{"compound": "interstitial oxygen in amorphous indium gallium zinc oxide (In:Ga:Zn = 3:1:2)", "system": "at a site where it rests at charge 0 as a peroxide ion, with O bonded to Zn at 2.02 Å, and O bonded to Zn at 1.93 Å, Ga at 1.98 Å, In at 2.39 Å, Fermi level at the conduction band minimum, against ½O2", "method": "HSE06", "remark": "a learned potential made the glass; not checked against measurements, and a related check on crystals missed; a single hole may be bound too weakly; one site in one model", "defect formation energy E^f[X^q] for q = -1 [eV]": 0.79}
{"compound": "alpha-Al2O3", "space_group": "R-3c", "system": "C_O defect, charge +1, spin 1/2, about C1 symmetry, nucleus: O with 1 C at 1.56 Å and 3 Al at 1.86 to 2.06 Å, 1.56 Å from the atom with the most spin", "method": "DD-PBE0 on HSE06 geometries", "remark": "this charge is never the stable one", "¹⁷O hyperfine coupling (Axx + Ayy + Azz)/3 [MHz]": -2.84, "¹⁷O anisotropic HFCC A_aniso (A∥ = A_iso + 2A_aniso) [MHz]": -6.53, "e²qQ/h for ¹⁷O [MHz]": -8.55, "net unpaired spin inside the atomic Voronoi polyhedron [electrons]": 0.026}
{"compound": "one Ir adatom on Ir(111) with substitutional Sn at x = 0.25 in the first atomic layer", "method": "transition-state theory on r2SCAN+rVV10", "remark": "not checked against measurements; the added element's arrangement is assumed; the prefactor is assumed, and may be tenfold off", "site-exchange rate per path with a top-layer atom, 25 °C [s⁻¹]": 40, "site-exchange rate per path with a top-layer atom, 100 °C [s⁻¹]": 4900, "site-exchange rate per path with a top-layer atom, 250 °C [s⁻¹]": 1.2e+06, "site-exchange rate per path with a top-layer atom, 400 °C [s⁻¹]": 2.5e+07}
{"compound": "amorphous phase of In-Ga-Zn-O with 3:1:1 cation stoichiometry", "system": "In atom (bonded to 5 O at 2.10 to 2.24 Å), defect-free, quenched sample 4", "method": "r2SCAN", "remark": "such values missed their lab check, which had only other elements; a learned potential made the glass", "¹¹⁵In C_Q [MHz]": 167, "quadrupole asymmetry parameter η": 0.53}